DFT results

Crystal & Symmetry & Case & Theory & Remark & Result & observed \\
\hline
Y4Bi3Sb & Pm-3m & - & GGA-PBE & - & density ρ 7.335 g/cm³; mean NN distance 3.150 Å; cell parameter a 6.300 Å; mean separation ⟨d⟩ between bismuth and its 6 closest neighbors 3.150 Å; mean separation ⟨d⟩ between antimony and its 6 closest neighbors 3.150 Å & - \\
TaWMo & Fmm2, #42 & (100) surface plane, 6.4 Å thick film & r²SCAN & - & vacuum work function 3.98 eV & - \\
WMoS4 & Cm & sheet, 1 layer & LDA & - & electron affinity (EA) 4.29 eV & - \\
FeNiB₂ & Pmn2₁, #31 & - & GGA-PBEsol & - & formation energy -0.41 eV atom⁻¹ & - \\
B1 gallium nitride & - & (001) surface plane, 12.7 Å thick film & GGA-PBE & - & ionization potential 4.68 eV & GaN (P63mc): ionisation energy = 7.5 eV (p-type; sum of electron affinity and band gap) \\
H-phase Ti₂AlN & - & lead-on-aluminum substitution (Pb_{Al}), 1 of 8 replaced & GGA-PBE & - & electronic DOS in a window of about ±0.4 eV centered on the Fermi energy 0.464 states/eV per atom & - \\
FeCoPd & Imm2, #44 & neutral palladium-on-cobalt antisite (Pd_{Co}), simulation box of 27 atoms & GGA-PBEsol & - & mean outward relaxation of the nearest neighbours around the defect 0.035 Å; maximum change in position of a host atom 0.091 Å & - \\
HfZrS₂Se₂ & Cm, #8 & freestanding sheet, 1-layer-thick film & r²SCAN+D3(BJ) & doubtful & electron affinity (EA) 5.14 eV & - \\
In₃AlGa₂P₃As₃ & P31m, #157 & - & r²SCAN & - & bulk modulus K 69 GPa & - \\
GaAl₃ & P2₁/m, #11 & - & PBEsol+D3(BJ) & - & electronic DOS in a window of about ±0.2 eV centered on the Fermi energy 0.396 states/eV per atom & - \\
NaNCO & R3m, #160 & (112̄0) surface plane, 3.5 Å thick film & r²SCAN & - & electron affinity (EA) 1.28 eV & - \\
Pb₅S₄Se & C2/m, #12 & neutral sulfur self-interstitial (Sᵢ), 30-atom supercell, elemental reference states & r²SCAN & doubtful: it includes the strain energy of another functional's geometry & formation energy 1.77 eV & - \\
Th₈Al₁₅Zn & R3̄m, #166 & - & vdW-DF-cx & - & electronic DOS in a window of about ±0.4 eV centered on the Fermi energy 0.837 states/eV per atom & - \\
HfMoS4 & Pm & sheet, 2 layers & PBE+D3(BJ) & - & mean NN distance 2.444 Å; z_max − z_min of the atomic positions 9.104 Å; average spacing between neighboring layers 5.919 Å & - \\
Ti₄VN₅ & Immm, #71 & (001) surface plane, 7.4 Å thick film & GGA-PBEsol & - & γ_surf 3.10 J/m^2 & - \\
CdZnO₂ & Cmmm, #65 & - & r²SCAN & - & cell volume per atom 14.5 A^3/atom & - \\
Ta₂VC₃ & Immm, #71 & (010) surface plane, 10.9 Å thick film & MACE-MPA-0 (machine-learned potential) & - & γ_surf 1.76 J/m^2 & - \\
Na₄CrSO₈ & Amm2, #38 & - & GGA-PBEsol & - & one-third of the trace of the high-frequency dielectric tensor 2.611; polarization-averaged long-wavelength refractive index 1.616 & - \\
R8 germanium & - & (112̄0) surface plane, H-terminated 12.3 Å slab & GGA-PBE & - & electron affinity (EA) 3.95 eV & - \\
SnPbSi₄C₃Ge₃ & Cm, #8 & - & GGA-PBEsol & doubtful: the cell and its end members may not have kept one structure & excess enthalpy over a mechanical mixture of Cm Sn₂Si₄C₃Ge₃ and Cm Pb₂Si₄C₃Ge₃ 106.9 meV/atom & - \\
TiPtNiAl₃ & Amm2, #38 & (010) surface plane, 5.8 Å thick film & GGA-PBEsol & - & γ_surf 1.85 J/m^2 & - \\
Hg₃Zn₅Se₈ & Pm, #6 & - & GGA-PBE & - & formation energy -0.49 eV atom⁻¹ & - \\
GeSi₃ & P3m1, #156 & neutral vacancy on the silicon sublattice (V_{Si}) (site 6 of 12), Si-rich environment, 48 atoms per supercell & GGA-PBEsol & - & formation energy 3.25 eV & - \\
CdHgTe₂ & P3m1, #156 & (112̄0) surface plane, 6.9 Å thick film & PBE+D3(BJ) & doubtful: it includes the strain energy of another functional's geometry & γ_surf 0.38 J/m^2 & - \\